First-principles data

When a (111) slab in vacuum with 4 cation layers cleaved from bulk cubic ZrO2 (space group P-43m) (clean slab with symmetry constraints) is calculated with r2SCAN+rVV10 (remark: not checked against measurements; keeps its phase only while its symmetry is held), the avg. bond length (cation layer no. 1 from the higher-vacuum-level surface) is 2.182 angstrom, the avg. bond length (cation layer no. 2 from the higher-vacuum-level surface) is 2.178 angstrom, the avg. bond length (cation layer no. 3 from the higher-vacuum-level surface) is 2.179 angstrom and the avg. bond length (cation layer no. 4 from the higher-vacuum-level surface) is 2.179 angstrom.
When an unsupported (111) nanosheet comprising 5 cationic layers of c-HfO2 (Fm-3m) (at +3% biaxial strain, bare, held to its symmetry) is calculated with r2SCAN+rVV10 (remark: not checked against measurements; keeps its phase only while its symmetry is held), the average bond distance in metal layer 1 counting inward from the surface (mean of top and bottom) is 2.202 angstrom, the average bond distance in metal layer 2 counting inward from the surface (mean of top and bottom) is 2.192 angstrom and the average bond distance in metal layer 3 counting inward from the surface (mean of top and bottom) is 2.201 angstrom.
We ran r2SCAN+rVV10 on an isolated slab with 6 metal-atom layers built from bulk antipolar Pbca Hf0.5Zr0.5O2 in the (001) orientation (Miller indices referred to a 10.0 × 5.2 × 5.1 Å cell, alternating Hf and Zr planes, under -1.5% biaxial strain, clean surfaces) (remark: not checked against measurements) and found that its average bond distance in metal layer 1 counting inward from the surface (mean of top and bottom) is 2.077 angstrom, its average bond distance in metal layer 2 counting inward from the surface (mean of top and bottom) is 2.125 angstrom and its average bond distance in metal layer 3 counting inward from the surface (mean of top and bottom) is 2.128 angstrom.